DFT results

NdYSbTe₃ (Pm) | r2SCAN+rVV10 | formation energy -1.41 eV per atom
HgHfCl4 (C2/c) | optB86b-vdW | formation energy -1.64 eV per atom